First-principles data

OH⁻ attack on SiH3–OSiH3 (molecular model of HSQ) in water with cleavage of the Si–O bond, with 3 extra explicit water molecules and 1 M etchant, via an associative route; ωB97M-V/SMD//B3LYP-D4 (remark: this method missed its lab check; in ωB97M-V/SMD it lies below a neighboring minimum, so is no barrier from that side); Gibbs energy of the first transition state relative to the separated reactants (Si-O forms and H transfer, 25 °C): 32.0 kJ/mol
Si-Si bond cleavage in SiH(OSiH3)(SiH3)-SiH3 (a cluster model of the native oxide on silicon) by OH⁻ in aqueous solution, with 3 extra explicit water molecules and 1 M etchant, via an associative route; DLPNO-CCSD(T)/CBS//B3LYP-D4 plus ωB97M-V/SMD solvation (remark: this method missed its lab check; in ωB97M-V/SMD it lies below a neighboring minimum, so is no barrier from that side); Gibbs energy of the first transition state relative to the separated reactants (Si-O forms and H transfer, 25 °C): 41.7 kJ/mol
Si-Si oxidation in the SiH2(OH)-SiH(SiH3)2 silicon cluster model by H2O2(aq), multistep oxidation in 1 M etchant with 3 extra explicit solvent waters; ωB97M-V/C-PCM//B3LYP-D4 (remark: this method missed its lab check; in ωB97M-V/SMD it lies below a neighboring minimum, so is no barrier from that side); Gibbs energy of the first transition state relative to the separated reactants (Si-O forms and H transfer, 25 °C): 71.6 kJ/mol
wet chemical oxidation of the Si-Ge bond in SiGe (cluster model SiH2F-GeH3) by HO2⁻ in water, multistep oxidation in 1 M etchant with 3 extra explicit solvent waters; DLPNO-CCSD(T)/CBS//B3LYP-D4 plus ωB97M-V/SMD solvation (remark: this method missed its lab check; no saddle was found, so a constrained structure stands in for it; in ωB97M-V/SMD it lies below a neighboring minimum, so is no barrier from that side); Gibbs energy of the first transition state relative to the separated reactants (Si-O forms, 25 °C): 16.7 kJ/mol
aqueous cleavage of the Si-Si bond of SiH2(OH)-SiH2BH3⁻ (a cluster model of boron-doped silicon) by HF, with 3 extra explicit water molecules and 1 M etchant, via an associative route; ωB97M-V/SMD//B3LYP-D4 (remark: this method missed its lab check; in ωB97M-V/SMD it lies below a neighboring minimum, so is no barrier from that side); Gibbs energy of the first transition state relative to the separated reactants (Si-F forms and 2 H transfers, 25 °C): 70.4 kJ/mol
aqueous-phase attack of the HF2⁻ ion that cleaves the Si–N bond of SiF3-NH2 (a cluster representing silicon nitride), with 3 extra explicit water molecules and 1 M etchant, via an associative route; PBE0-D3(BJ)/SMD//B3LYP-D4 (remark: this method missed its lab check; no saddle was found, so a constrained structure stands in for it); Gibbs energy of the first transition state relative to the separated reactants (Si-F forms, 25 °C): 31.7 kJ/mol
aqueous cleavage of the Si-Ge bond of Si(OSiH3)3-GeH3 (a cluster model of SiGe under its native oxide) by F⁻, with 3 extra explicit water molecules and 1 M etchant, via an associative route; LC-ωPBE-D3(BJ)/SMD//B3LYP-D4 (remark: this method missed its lab check; in ωB97M-V/SMD it lies below a neighboring minimum, so is no barrier from that side); Gibbs energy of the first transition state relative to the separated reactants (Si-F forms, 25 °C): 50.2 kJ/mol
wet chemical oxidation of the Ge-Si bond in SiGe (cluster model GeHF2-SiH3) by HO2⁻ in water, multistep oxidation in 1 M etchant with 3 extra explicit solvent waters; ωB97M-V/SMD//B3LYP-D4 (remark: this method missed its lab check; no saddle was found, so a constrained structure stands in for it); Gibbs energy of the first transition state relative to the separated reactants (Ge-O forms, 25 °C): 19.4 kJ/mol
Si-Si bond scission by OH⁻(aq) in Si(OSiH3)2(SiH3)-SiH3 (a molecular model of Si under native oxide), with 3 extra explicit water molecules and 1 M etchant, via an associative route; LC-ωPBE-D3(BJ)/SMD//B3LYP-D4 (remark: this method missed its lab check; in ωB97M-V/SMD it lies below a neighboring minimum, so is no barrier from that side); Gibbs energy of the first transition state relative to the separated reactants (Si-O forms and H transfer, 25 °C): 40.9 kJ/mol
aqueous cleavage of the Si-Si bond of Si(OSiH3)(SiH3)(OH)-SiH3 (a cluster model of silicon with oxygen) by water, in neat water with 3 additional explicit waters, associative route; r²SCAN-D4/SMD//B3LYP-D4 (remark: this method missed its lab check; in ωB97M-V/SMD it lies below a neighboring minimum, so is no barrier from that side); Gibbs energy of the first transition state relative to the separated reactants (Si-O forms and 2 H transfers, 25 °C): 68.0 kJ/mol; Gibbs energy of the third transition state relative to the separated reactants (H transfer, 25 °C): 52.7 kJ/mol
rupture of the Ge–H bond of the Ge model cluster GeH(GeH3)2–H by NH3(aq), direct reaction in 1 M etchant without forming an adduct, 3 extra explicit solvent waters; r²SCAN-D4/SMD//B3LYP-D4 (remark: this method missed its lab check; no saddle was found, so a constrained structure stands in for it); Gibbs energy of the first transition state relative to the separated reactants (Ge-N forms and Ge-H breaks, 25 °C): 172.4 kJ/mol
cleavage of the silicon–bromine bond by aqueous F⁻ on a halogen-etched silicon surface modeled as a Si(SiH3)3–Br cluster, with 3 extra explicit water molecules and 1 M etchant, via an associative route; LC-ωPBE-D3(BJ)/SMD//B3LYP-D4 (remark: this method missed its lab check; no saddle was found, so a constrained structure stands in for it; in ωB97M-V/SMD it lies below a neighboring minimum, so is no barrier from that side); Gibbs energy of the first transition state relative to the separated reactants (Si-F forms, 25 °C): 38.6 kJ/mol
the aqueous cleavage of the Si-C bond of SiF3-CH(SiH3)2 (a cluster model of SiC or SiCO) by OH⁻, 3 further explicit waters, etchant at 1 mol/L, associative path; DLPNO-CCSD(T)/CBS//B3LYP-D4 plus ωB97M-V/SMD solvation (remark: this method missed its lab check; no saddle was found, so a constrained structure stands in for it); Gibbs energy of the first transition state relative to the separated reactants (Si-O forms, 25 °C): 43.3 kJ/mol
water-induced Si–Ge bond scission in aqueous SiH2(OH)-Ge(SiH3)3 (a molecular model of SiGe), in neat water with 3 additional explicit waters, associative route; ωB97M-V/C-PCM//B3LYP-D4 (remark: this method missed its lab check; the vibrations don't confirm a saddle); Gibbs energy of the first transition state relative to the separated reactants (Si-O forms, 25 °C): 53.5 kJ/mol
Ge–O bond cleavage in GeH2(SiH3)-OH (a cluster model of SiGe) by F⁻ in aqueous solution, with 3 extra explicit water molecules and 1 M etchant, via an associative route; LC-ωPBE-D3(BJ)/SMD//B3LYP-D4 (remark: this method missed its lab check; no saddle was found, so a constrained structure stands in for it); Gibbs energy of the first transition state relative to the separated reactants (Ge-F forms, 25 °C): 45.5 kJ/mol; Gibbs energy of the third transition state relative to the separated reactants (Ge-O breaks, 25 °C): 86.9 kJ/mol
breaking of the silicon-silicon bond in Si(OH)F2-SiH3 (a molecular model of silicon) by the F⁻ ion in water, with 3 extra explicit water molecules and 1 M etchant, via an associative route; DLPNO-CCSD(T)/CBS//B3LYP-D4 plus ωB97M-V/SMD solvation (remark: this method missed its lab check; in ωB97M-V/SMD it lies below a neighboring minimum, so is no barrier from that side); Gibbs energy of the first transition state relative to the separated reactants (Si-F forms, 25 °C): 17.5 kJ/mol
the aqueous cleavage of the Si-Ge bond of SiHF2-GeH3 (a cluster model of SiGe) by HF2⁻, 3 further explicit waters, etchant at 1 mol/L, associative path; PBE0-D3(BJ)/SMD//B3LYP-D4 (remark: this method missed its lab check; in ωB97M-V/SMD it lies below a neighboring minimum, so is no barrier from that side); Gibbs energy of the first transition state relative to the separated reactants (Si-F forms, 25 °C): 27.7 kJ/mol; Gibbs energy of the fourth transition state relative to the separated reactants (H transfer, 25 °C): -1.4 kJ/mol
Ge–H bond oxidation in Ge(GeH3)2F-H (germanium cluster model) by aqueous peracetic acid (PAA), multistep oxidation in 1 M etchant with 3 extra explicit solvent waters; PBE0-D3(BJ)/SMD//B3LYP-D4 (remark: this method missed its lab check; no saddle was found, so a constrained structure stands in for it); Gibbs energy of the first transition state relative to the separated reactants (Ge-O forms, 25 °C): 32.3 kJ/mol
the aqueous oxidation of the Si-H bond of Si(SiH3)(OH)2-H (a cluster model of silicon) by H2O2, 3 further explicit waters, etchant at 1 mol/L, multistep oxidation; DLPNO-CCSD(T)/CBS//B3LYP-D4 plus ωB97M-V/SMD solvation (remark: this method missed its lab check; in ωB97M-V/SMD it lies below a neighboring minimum, so is no barrier from that side); Gibbs energy of the first transition state relative to the separated reactants (Si-O forms and H transfer, 25 °C): 76.6 kJ/mol
attack of aqueous HF2⁻ on SiGe beneath its native oxide (modeled by the Ge(OSiH3)2(SiH3)-SiH3 cluster) with rupture of the Ge–Si bond, with 3 extra explicit water molecules and 1 M etchant, via an associative route; r²SCAN-D4/SMD//B3LYP-D4 (remark: this method missed its lab check; no saddle was found, so a constrained structure stands in for it); Gibbs energy of the first transition state relative to the separated reactants (Ge-F forms, 25 °C): 39.5 kJ/mol; Gibbs energy of the second transition state relative to the separated reactants (Ge-Si breaks, 25 °C): 141.8 kJ/mol; Gibbs energy of the third transition state relative to the separated reactants (Ge-F forms and 2 H transfers, 25 °C): 137.7 kJ/mol
the aqueous cleavage of the Si-C bond of Si(CH2SiH3)2F-CH2SiH3 (a cluster model of SiC or SiCO) by HF, 3 further explicit waters, etchant at 1 mol/L, associative path; ωB97M-V/C-PCM//B3LYP-D4 (remark: this method missed its lab check; in ωB97M-V/SMD it lies below a neighboring minimum, so is no barrier from that side); Gibbs energy of the first transition state relative to the separated reactants (Si-F forms and 2 H transfers, 25 °C): 75.3 kJ/mol
aqueous-phase Si–F scission of SiH3-F by the OH⁻ ion, with 3 extra explicit water molecules and 1 M etchant, via an associative route; ωB97M-V/C-PCM//B3LYP-D4 (remark: this method missed its lab check; no saddle was found, so a constrained structure stands in for it; in ωB97M-V/SMD it lies below a neighboring minimum, so is no barrier from that side); Gibbs energy of the first transition state relative to the separated reactants (Si-O forms and H transfer, 25 °C): 33.0 kJ/mol
aqueous-phase Sn–O bond scission by HF + H3O⁺ in the SnO2 model cluster Sn(OH)2F-OSn(OH)3, 3 extra explicit H2O, [preassociated etchant] = 1 M, via initial coordination of the entering group to the metal; PBE0-D3(BJ)/SMD//B3LYP-D4 (remark: this method missed its lab check; the vibrations don't confirm a saddle; includes the metal's uptake of water; the metal may hold too few waters; forms with a further bridge, which can be much lower, were left out); Gibbs energy of the first transition state relative to the separated reactants (Sn-F forms and 2 H transfers, 25 °C): -69.1 kJ/mol
Si-Si bond cleavage in Si(SiH3)F2-SiH3 (a cluster model of silicon) by H2F3⁻ in aqueous solution, with 3 extra explicit water molecules and 1 M etchant, via an associative route; DLPNO-CCSD(T)/CBS//B3LYP-D4 plus ωB97M-V/SMD solvation (remark: this method missed its lab check; no saddle was found, so a constrained structure stands in for it); Gibbs energy of the first transition state relative to the separated reactants (Si-F forms and H transfer, 25 °C): 35.4 kJ/mol; Gibbs energy of the second transition state relative to the separated reactants (Si-Si breaks, 25 °C): 70.0 kJ/mol